| Formula | Space group | Case | Theory | Remark | Specific surface energy [J/m2] |
|---|---|---|---|---|---|
| Heusler LiAg2Sn | - | (110)-oriented surface, film thickness 9.3 Å | PBEsol | - | 0.73 |
| wurtzite CdS | P63mc | (11-20)-oriented surface, film thickness 10.3 Å | PBEsol | - | 0.39 |
| fluorite-type PtAl2 | Fm-3m | (110) surface, 10.5 Å film | PET-MAD-S 1.6 (machine-learned potential) | - | 1.43 |
| α-Ga2O3 | R-3c | (0001) surface, 9.1 Å film | PBE | - | 0.89 |
| Th2S3-type Ti2O3 | Pnma | (001)-oriented surface, film thickness 8.1 Å | LAK | doubtful: it includes the strain energy of another functional's geometry | 2.21 |
| MoGeSi | Cmcm | (001) surface, 7.0 Å film | optB88-vdW | doubtful: it includes the strain energy of another functional's geometry | 1.93 |
| Ga2AlP3 | I-4m2 | (100)-oriented surface, film thickness 5.8 Å | PBEsol | - | 0.97 |
| Mo2CoS4 | C2/m | (100)-oriented surface, film thickness 11.3 Å | r2SCAN | doubtful: it includes the strain energy of another functional's geometry | 2.50 |
| AgCuAl | P3m1 | (11-20)-oriented surface, film thickness 5.6 Å | MACE-MPA-0 (machine-learned potential) | - | 0.95 |
| B20-type RhGe | - | (001)-oriented surface, film thickness 9.7 Å | r2SCAN | - | 1.28 |
| PtSn4 | Ccce | (001)-oriented surface, film thickness 9.6 Å | PET-OMat-S (machine-learned potential) | - | 0.55 |
| HfVO4 | Cmmm | (010)-oriented surface, film thickness 9.9 Å | PBEsol | - | 0.73 |